First-principles data

optB88-vdW//r2SCAN+rVV10 gives the reaction O-[C2H6ClSi]* + MoO2Cl2 → O-MoOCl2(O[C2H6ClSi])* at a full inhibitor layer of dichlorodimethylsilane (bound by SiMe2Cl2 + H* → SiC2H6Cl* + HCl; 2.8 per nm²), less one molecule per cell, on a-SiO<sub>2</sub> slab with 4.1 surface OH per nm² (simulation cell cross-section 1.45 nm²) (remark: not checked against measurements; an unconfirmed saddle; one patch of a glass that a learned potential made; the slab has a lower form) a ΔE‡ relative to the separated reactants of 1.19 eV and a transition-state energy relative to the adsorbed state of 1.95 eV.